Bi1 La1 O9 Sc3 Y1 (space group Cm, no. 8) was studied in WC (remark: doubtful: it includes the strain energy of another functional's geometry), where its enthalpy of mixing ΔH_mix from the Cm end members LaY2Sc3O9 and LaBi2Sc3O9 equals -2.315 meV per atom.